Task: estimate the DFT-r2SCAN result for Ga3PtNb2 (No. 194).
Answer: energy of formation -0.57 eV per atom

Task: estimate the r2SCAN+rVV10 result for ScTlGeSe3 (No. 11).
Answer: electron density of states mass 1.5 m_e, effective density of conduction states at 300 K 4.6e+19 per cm³, distance to the next conduction band 0.00 eV, hole mass 0.49 m_e, hole density of states mass 0.80 m_e and effective density of valence states at 300 K 1.8e+19 per cm³

Q: What does DFT-r2SCAN give for PtTlF6 (No. 148)?
A: The mean Bader basin volume (Tl) is 23.3 Å³, the mean Bader basin volume (Pt) is 12.4 Å³ and the mean Bader basin volume (F) is 14.8 Å³.

Task: estimate the DFT-r2SCAN result for Cu5Ge2 (R3m).
Answer: electrons per atom (filled shells, Cu 3d) 9.7, band centre from the Fermi level (filled shells, Cu 3d) -3.47 eV, electrons per atom (filled shells, Ge 4s) 1.6, band centre from the Fermi level (filled shells, Ge 4s) -9.02 eV, electrons per atom (filled shells, Ge 4p) 3.4 and band centre from the Fermi level (filled shells, Ge 4p) -3.97 eV

Q: What does DFT-r2SCAN give for IrRh2 (No. 164)?
A: The interband ε2 (3 eV) is 16 and the interband ε2 (5 eV) is 4.0.

Q: What does DFT-r2SCAN give for cotunnite-type calcium hydride?
A: The distance to the next valence band is 0.06 eV.

Q: What does r2SCAN+rVV10 shifted to the HSE06 gap give for VO12S3 (No. 2)?
A: The refractive index at 589 nm (at 23° from b) is 1.41, the refractive index at 589 nm (at 29° from c) is 1.96 and the refractive index at 589 nm (at 9° from a) is 2.06.

Q: What does DFT-r2SCAN give for Zn8CuCa3 (No. 160)?
A: The interband ε2 (3 eV) is 7.9 and the interband ε2 (5 eV) is 4.1.

Q: What does r2SCAN shifted to the HSE06 gap give for PbZnP14 (No. 62)?
A: The refractive index at long wavelengths is 3.12, the electronic permittivity is 9.76, the refractive index at 589 nm is 3.59, the birefringence at long wavelengths is 0.249, the birefringence at 589 nm is 0.345 and the onset of direct absorption at 1 per μm is 2.25 eV.

Q: What does r2SCAN shifted to the HSE06 gap give for Li2Ti2CoRhSi2 (P-4m2)?
A: The refractive index at 589 nm (across c) is 5.61 and the refractive index at 589 nm (along c) is 5.69.

Q: What does DFT-r2SCAN give for Au6AgCuBa2 (No. 12)?
A: The permittivity at 633 nm (ε1) is -4.4 and the permittivity at 633 nm (ε2) is 16.

Task: estimate the DFT-r2SCAN result for ScPd2Sb (I4/mmm).
Answer: reflectance (450 nm) 50 %, reflectance (550 nm) 55 %, reflectance (633 nm) 57 % and reflectance (650 nm) 57 %

Task: estimate the DFT-r2SCAN result for ZnPtF5 (C2/c).
Answer: energy above hull 133 meV/atom, cohesive energy 3.47 eV/atom, density 5.97 g/cm³ and formation energy with spin-orbit coupling -1.834 eV/atom

Q: What does DFT-r2SCAN give for RhLiRbF6 (No. 149)?
A: The calculated band gap is 0.38 eV.

Task: estimate the DFT-r2SCAN result for Ti3Fe3Ge2Si (P-62m).
Answer: resistivity times mean free path along worst axis 38.7 ×10⁻¹⁶ Ω m²

Q: What does r2SCAN+rVV10 give for C2H2AgClN2S2 (No. 19)?
A: The bulk over shear modulus is 2.74, the longitudinal sound speed is 3.30 km/s, the transverse sound speed is 1.64 km/s, the mean sound speed is 1.84 km/s, the Debye temperature is 222 K and the minimum lattice thermal conductivity is 0.60 W/(m K).

Task: estimate the DFT-r2SCAN result for γ′-GaNi3.
Answer: mean Bader charge (Ni) -0.15 e and mean Bader charge (Ga) 0.46 e

Q: What does r2SCAN+rVV10 give for Nb2Rb5S4Cl9 (No. 71)?
A: The energy above hull is 0.0 meV/atom, the cohesive energy is 3.90 eV/atom and the density is 3.24 g/cm³.

Q: What does r2SCAN+rVV10 give for SrAs2O4 (C2/m)?
A: The electron mass within layers is 0.82 m_e, the electron density of states mass is 1.9 m_e, the effective density of conduction states at 300 K is 6.5e+19 per cm³, the distance to the next conduction band is 0.01 eV, the hole mass is 1.5 m_e and the hole mass within layers is 1.0 m_e.

Task: estimate the DFT-r2SCAN result for RuSc3Na3O8 (No. 166).
Answer: quadrupole coupling size (Sc) 18.0 MHz, highest NQR line (Sc) 3.83 MHz, field gradient Vzz (Ru) 17.3 ×10²¹ V/m², field gradient's asymmetry (Ru) 0.85, quadrupole coupling size (Ru) 193 MHz and highest NQR line (Ru) 52.3 MHz

Q: What does r2SCAN+rVV10 give for CsK2PtO2 (Pnnm)?
A: The electrons per atom (filled shells, Cs 5p) is 5.9, the band centre from the valence band top (filled shells, Cs 5p) is -9.79 eV, the electrons per atom (filled shells, K 3p) is 5.9, the band centre from the valence band top (filled shells, K 3p) is -14.39 eV, the electrons per atom (filled shells, Pt 5d) is 8.6 and the band centre from the valence band top (filled shells, Pt 5d) is -2.70 eV.

Task: estimate the r2SCAN+rVV10 result for C12H8N4S (C2/c).
Answer: field gradient Vzz (S) 14.1 ×10²¹ V/m², field gradient's asymmetry (S) 0.47, quadrupole coupling size (S) 23.6 MHz and highest NQR line (S) 12.2 MHz

Q: What does DFT-r2SCAN give for In3Rh4Ta (No. 123)?
A: The mean Bader basin volume (Ta) is 13.4 Å³, the mean Bader basin volume (Rh) is 18.0 Å³ and the mean Bader basin volume (In) is 15.1 Å³.

Task: estimate the DFT-r2SCAN result for ZnZrSb2 (No. 123).
Answer: resistivity times mean free path along worst axis 18.5 ×10⁻¹⁶ Ω m²